First-principles data

the decomposition of surface-bound SiCl4 to surface-bound SiCl3 and Cl on Si-terminated IrSi(011) (b < a < c) bearing an Si precoverage of 7.6 per nm² (lateral cell area: 1.57 nm²) was studied in rev-vdW-DF2 (remark: the saddle is mainly another motion than the bond's breaking), where its Si-Cl distance in the transition state (breaking bond) equals 2.21 Å, its magnitude of the transition state's imaginary frequency (rigid slab) equals 34 cm-1, its net Bader charge on the adsorbate in the transition state equals -0.46 e and its zero-point correction to the forward barrier equals -0.03 eV.